Ta5Sb (space group Cmmm); WC (remark: doubtful: it includes the strain energy of another functional's geometry); energy relative to the P2/m structure: 4.06 meV/atom
AsCoO4 (space group Pnc2); RPA@r2SCAN; energy relative to the P2/m structure: -32.36 meV/atom
SSnTe (space group R-3m); PET-OMAD-S (machine-learned potential) (remark: doubtful: it includes the strain energy of another functional's geometry); energy relative to the P2/m structure: 24.30 meV/atom
L12-ordered Fe3Pt; PET-OMat-S (machine-learned potential); energy relative to the P2/m structure: -18.89 meV/atom
Fe3Mn (space group P-6m2); WC (remark: doubtful: it includes the strain energy of another functional's geometry); energy relative to the P2/m structure: -95.31 meV/atom